DFT results

| Formula | Symmetry | System | Method | Remark | Specific surface energy [J m⁻²] |
|---|---|---|---|---|---|
| Na₃BrI₂(1 1 0) surface | I4/mmm | 9.4 Å film | WC | doubtful: it includes the strain energy of another functional's geometry | 0.13 |
| SrRuSi₂(1 0 0) surface | P2₁/m | 9.0 Å film | HSE12s | doubtful: it includes the strain energy of another functional's geometry | 1.04 |
| PtNi₃Cu₂Al₄(112̄0) surface | P3m1 | 8.0 Å film | HSE06 | doubtful: it includes the strain energy of another functional's geometry | 1.53 |
| AmOCl (americium oxychloride) | P4/nmm | (1 0 0) face, 5.9 Å film | PBEsol+U | doubtful: it includes the strain energy of another functional's geometry | 0.88 |